Calculated properties

At the rev-vdW-DF2 level, Cu_2 cluster on the bare buckled-dimer Si(100) surface in its p(2×2) cell (most stable structure located, not reacted with the substrate) (remark: the same calculation in r2SCAN+rVV10 missed its lab check; may include a change of the surface itself) shows a cluster binding energy per atom vs. separated adatoms on the surface (positive = bound) of 0.13 eV, a detachment energy of one atom to an isolated adatom of 0.25 eV, a ΔE per atom relative to bulk metal of 0.60 eV and a cohesive energy per atom of the adsorbed cluster, including its bonding to the surface, vs. free atoms (positive = bound) of 3.00 eV.
At the r²SCAN+rVV10 level, a 5-atom Ti cluster on bare TiN(111), ending in Ti (most stable structure located, not reacted with the substrate) (remark: this method missed its lab check; the slab's magnetism may be an artefact; a cluster changed between flat and heaped in this method) shows a cluster binding energy per atom vs. separated adatoms on the surface (positive = bound) of 0.21 eV, a detachment energy of one atom to an isolated adatom of 0.36 eV, a ΔE per atom relative to bulk metal of 0.25 eV, a cohesive energy per atom of the adsorbed cluster, including its bonding to the surface, vs. free atoms (positive = bound) of 4.62 eV and an energy required to break up into separate 3- and 2-atom clusters on the surface of 0.87 eV.